Calculated properties

r2SCAN+rVV10 gives Co(Pt) (site 5 of 5) in Pt7Cu5 (space group Pmm2, no. 25) (7.14% Co-doped) an electronic density of states near the Fermi level (within about 0.4 eV) of 0.641 states/eV per atom, a spin polarization around the Fermi energy of -8.90 %, a cell spin magnetic moment of 2.771 μB and a highest spin magnetic moment among all atomic sites of 2.239 μB.